Computed values

According to GGA-PBEsol, the (11-20) face of Ba2Rh2Zn [R-3m, No. 166] (thickness t = 6.7 Å) has a surface energy of 0.69 J/m².

According to HSE, Mn2SnF6 [P-31m, No. 162] has a magnetic moment of 1.11 μB per atom.

At the GGA-PBEsol level, a neutral Cd interstitial in CdHgZn2Se4 [P-42m] (32-atom cell, from the pure elements) shows a formation energy of 1.41 eV.

According to HSE, the (010) face of double perovskite La2ZnPtO6 (thickness t = 8.6 Å) (remark: doubtful: it includes the strain energy of another functional's geometry) has a surface energy of 1.40 J/m².

At the optB88-vdW level, a (11-20)-oriented film of SrHgO2 (around 12 angstroms thick, outermost mercury swapped out for magnesium) shows an electron affinity of 1.98 eV.

According to r2SCAN+D3(BJ)-ATM, the (001) face of Sb3Te2Se2 [C2/m, No. 12] (thickness t = 14.3 Å) has a work function of 4.11 eV.

At the r²SCAN level, the (110) face of ScHfCuGa [F-43m, No. 216] (thickness t = 9.2 Å) shows a surface energy of 1.51 J/m².

According to MS-B86bl, a neutral Ca vacancy defect (Vac(Ca)) in CaHf3N4 [P63/mmc, No. 194] (48-atom supercell, referenced to the pure elements) (remark: doubtful: it includes the strain energy of another functional's geometry) has a formation energy of 1.38 eV.